Calculated properties

Li2C2N8·2H2O (P-1, No. 2) by r²SCAN+D4 → theoretical density 1.73 g/cm³, energy relative to the most stable decomposition products 184 meV/atom
PaLi3S4 (P2/c, No. 13), W_Pa center by r²SCAN, against HSE06's band edges → donor level below the CBM 1.16 eV, acceptor level above the VBM 2.01 eV, distance of the deepest charge transition level from the closer band edge 1.16 eV, defect-related photoluminescence (PL) peak energy 1.09 eV, classical capture barrier height in the configuration coordinate diagram 0.56 eV
orthorhombic barium digermanide by hybrid DFT (HSE06) → theoretical band gap E_g 0.98 eV [observed: band gap = 1.0 eV (orthorhombic)]
CoHf2Ge2 (C2/m, No. 12), (001) slab, spin-unpolarized by DFT (r2SCAN) → specific surface energy 1.52 J m⁻²
Sc4TlSe3 (P63/mmc, No. 194), (21-30) slab by r²SCAN+rVV10 (remark: perhaps lowered by a distortion) → specific surface energy 1.04 J m⁻²
Ta5GeSi2 (I4/mcm, No. 140), (112) slab by DFT (r2SCAN) (remark: on the Ta2Si side of (112), with the saddle 0.84 eV below the gas) → energy barrier for dissociating gaseous H2O on the surface (r²SCAN) 0.00 eV
Cu7BiO12 (Im-3, No. 204) by DFT (r2SCAN) → volume 9.6 Å3/atom
AlTi2HfN (Cmcm, No. 63), (001) slab by RPA, on RPBE's structures → ΔE_ads of CO at the RPA level -2.51 eV